Simulation summary

At the r2SCAN with hybrid band edges level, the amorphous Ta0.7Dy0.3O2.2/4H-SiC heterojunction (remark: a learned potential made the glass; this method failed a lab check: barrier for electrons; 4f levels left out) shows a conduction band offset (insulator minus the semiconductor) of 0.394 eV. At the r2SCAN+rVV10 level, Pnnm CuSe2(101) on P21/m ZrTe3(001) shows a work of separation per unit area of 0.32 J/m², a shortest nearest-neighbour distance across the interface of 3.48 Å and a Φ(film) − Φ(substrate) of 0.25 eV. At the r2SCAN level, CoSi2(111)/Si(111) interface (type B) with Pt substituted for Co (0.65×10¹⁴ per cm²) (remark: the contact is strongly strained; an idealized interface; this method failed its lab check) shows an interfacial segregation energy relative to bulk CoSi2 of 0.42 eV. According to HSE06 + spin-orbit coupling, the junction between InxAl1−xSb (x = 0.0625) and InxGa1−xSb (x = 0.25), (001) orientation, at the in-plane lattice constant of Al0.9375Ga0.0625Sb has an Ec(second layer) - Ec(first layer) of -0.663 eV, an Ev(first layer) - Ev(second layer) of -0.474 eV, a calculated band gap Eg of the first layer of 1.484 eV and a calculated band gap Eg of the second layer of 0.348 eV. According to r2SCAN, P_Si at the TiC(111)/4H-SiC(000-1) interface (0.76×10¹⁴ per cm²) (remark: a nearly equal site gives another shift; the Fermi level reaches a band edge; an idealized interface; this method failed its lab check on Si and Ge) has a ΔSBH for electrons (doped − undoped) of -0.13 eV. According to r2SCAN, ZrZn on AlGaN2(0001) has a specific interface energy γi of 0.06 J/m². According to r2SCAN+rVV10, Ag2SiO3(001)/Ag2O(110) has a work of separation per unit area of 1.66 J/m², a shortest nearest-neighbour distance across the interface of 2.09 Å and an interface dipole of 0.63 eV. At the r2SCAN+rVV10 level, CuZn(110) on YVO4(110) (remark: this method failed a lab check: a work of adhesion's change between two substrates) shows an interface separation energy of 0.56 J/m², a Wad (capped at 2γ_metal) of 0.56 J/m² and an equilibrium wetting angle θeq of 131 deg.